DFT results

| formula | symmetry | method | computed difference between the direct and fundamental G0W0 band gaps without excitonic effects [eV] |
|---|---|---|---|
| Sc2IF5 | Cmmm, No. 65 | G₀W₀@r2SCAN | 0.00 |